Computed values

formula & symmetry & system & functional & remark & result \\
\hline
Ca2Ni3Si5 & Ibam & (010) surface, no spin & r2SCAN meta-GGA & - & surface energy 1.30 J m-2 \\
K2AlF5 & P4/mmm & (100) surface & r2SCAN+rVV10 & - & surface energy 0.37 J m-2 \\
chalcopyrite BeSnP$_{2}$(0 0 1) slab & - & - & r2SCAN+rVV10 & - & surface energy 1.21 J m-2 \\
Zr$_{2}$TaC$_{3}$ & No. 12 & - & isotropic Eliashberg theory in r2SCAN & - & T$_{c}$ (isotropic Migdal–Eliashberg) 1.9 K \\
Sc$_{3}$ZnC & No. 74 & - & r2SCAN meta-GGA & - & 300 K resistivity of 8-nm-wide square nanowires from r2SCAN, corrected for spin-orbit interaction where applicable 157.1 μΩ cm; Drude relaxation time at room temperature (r2SCAN, with any spin-orbit correction) 6.2 fs; phonon-limited resistivity at 77 K from the Ziman formula (r2SCAN, including any spin-orbit correction) 28.69 μΩ cm; ħω_p (r2SCAN, incl. any SOC correction) 2.08 eV; temperature coefficient of resistivity (TCR) due to electron-phonon scattering at room temperature 0.379 % per K; ratio of worst-direction to best-direction resistivity in r2SCAN, after any SOC correction 2.03 \\
Fe$_{4}$Ir & No. 166 & - & r2SCAN+rVV10, from the optical spectrum & - & intraband plasma energy ħω_p 4.87 eV \\
Gd$_{3}$GaO$_{6}$ & No. 36 & - & r2SCAN, with HSE06's ε∞ & - & top of the phonon spectrum at Γ with the LO–TO correction applied 679 cm⁻¹; maximum principal refractive index n$_{max}$ 1.97 \\
BiZr2O2 & I4/mmm & - & r2SCAN+rVV10 & - & B$_{0}$ 147 GPa \\
Cd$_{5}$Te$_{4}$S & No. 160 & - & r2SCAN+rVV10 & - & lattice thermal conductivity along the a axis at room temperature from the Boltzmann transport equation with r2SCAN 3.23 W/(m K); BTE-calculated b-direction phonon thermal conductivity κ$_{ph}$ at room temperature in r2SCAN 3.23 W/(m K); lattice thermal conductivity κ$_{L}$ in the c direction at room temperature from the phonon BTE with the r2SCAN functional 2.91 W/(m K); cutoff MFP giving half of the total lattice thermal conductivity at room temperature by the BTE with the r2SCAN meta-GGA 109.4 nm; Tr(κ$_{L}$)/3 of the isotopically pure material at room temperature (BTE, r2SCAN functional) 3.16 W/(m K); four-phonon contribution to the total scattering rate of heat-carrying phonons at room temperature (BTE, r2SCAN) 33.6 % \\
NaCd$_{2}$InTe$_{4}$ & No. 121 & - & r2SCAN meta-GGA & - & lattice thermal conductivity along the a axis at room temperature from the Boltzmann transport equation with r2SCAN 1.47 W/(m K); BTE-calculated b-direction phonon thermal conductivity κ$_{ph}$ at room temperature in r2SCAN 1.47 W/(m K); lattice thermal conductivity κ$_{L}$ in the c direction at room temperature from the phonon BTE with the r2SCAN functional 1.38 W/(m K); cutoff MFP giving half of the total lattice thermal conductivity at room temperature by the BTE with the r2SCAN meta-GGA 37.6 nm; Tr(κ$_{L}$)/3 of the isotopically pure material at room temperature (BTE, r2SCAN functional) 1.45 W/(m K); four-phonon contribution to the total scattering rate of heat-carrying phonons at room temperature (BTE, r2SCAN) 25.3 % \\
ScIrO4 & P21/c & - & r2SCAN meta-GGA & - & cell volume per atom 11.2 A^3/atom \\
IrSbSe$_{4}$ & No. 14 & - & r2SCAN+rVV10 & - & B$_{0}$ 54 GPa \\
Cr2SiO4 & Fddd & - & r2SCAN meta-GGA & - & ρ 4.27 g/cm^3; energy relative to competing phases 113 meV per atom; cohesive energy E$_{c}$ 5.63 eV atom⁻¹ \\
Sc$_{4}$Zn & No. 12 & - & DFT (PBEsol) & - & net spin moment 0.00 μB/atom \\
MgIrO$_{4}$ & No. 13 & double counting: following, bands: r2scan, kelvin: 600, wavelength: 633 & r2SCAN+DMFT at 600 K with a U on the anions, paramagnetic & as a metal, which may be false & lowest plasmon energy (DMFT, best-conducting or mean polarization) 1.54 eV \\
La$_{3}$InTe$_{6}$ & No. 18 & - & r2SCAN+rVV10 & - & wavenumber of the lowest optical phonon at the Γ point 26 cm⁻¹; top of the phonon spectrum at Γ with the LO–TO correction applied 201 cm⁻¹; largest principal static dielectric constant 20.9 \\
MgGa$_{10}$O$_{16}$ & No. 160 & temperature: 300, grain: 20 & DFT (PBEsol) & - & maximum directional κ$_{lat}$ at room temperature from the phonon BTE with PBEsol force constants 12.41 W/(m K); κ$_{l}$,avg (300 K, isotopically pure, BTE, PBEsol) 12.09 W/(m K); 4ph share of the total scattering rate of heat-carrying phonons in a PBEsol phonon BTE calculation at room temperature 4.2 %; Λ$_{50}$ (PBEsol phonon BTE, 300 K) 99.4 nm; PBEsol lattice thermal conductivity κ$_{a}$ at room temperature from the Peierls–Boltzmann equation 11.80 W/(m K); b-axis lattice thermal conductivity κ$_{lat}$ at room temperature (PBEsol, phonon BTE) 11.80 W/(m K) \\
Sn3WO6 & R-3 & - & HSE06 hybrid DFT & - & net spin moment 0.00 μB/atom \\
A15 V$_{3}$As(1 1 1) slab & No. 223 & - & r2SCAN meta-GGA & - & electron work function 3.93 eV \\
Tb$_{4}$Bi$_{3}$ & No. 220 & - & r2SCAN+rVV10, Reuss's bound at 300 K & - & vdW-corrected r2SCAN Reuss bound on the bulk modulus at room temperature 61.7 GPa \\
V2AlB6 & P6/mmm & wavelength: 633, thickness: 10 & DFT (PBEsol) & - & CIELAB b* 1; chroma C* 1; solar absorptivity of a planar surface 39 %; luminous transmittance in daylight (10 nm film) 24 %; photon-energy span of the hyperbolic band 0.00 eV; variation of reflectance R with polarisation at 633 nm 9 points \\
Li$_{2}$CdTiO$_{4}$ & No. 121 & - & HSEsol & - & net spin moment 0.00 μB/atom \\
Y$_{4}$AgIn$_{3}$ & No. 229 & - & r2SCAN meta-GGA & - & enthalpy of formation -0.55 eV atom⁻¹ \\
Cu$_{2}$MgIn$_{2}$S$_{5}$ & No. 20 & - & r2SCAN meta-GGA & - & ρ 4.18 g/cm^3; energy relative to competing phases 12 meV per atom; cohesive energy E$_{c}$ 3.74 eV atom⁻¹ \\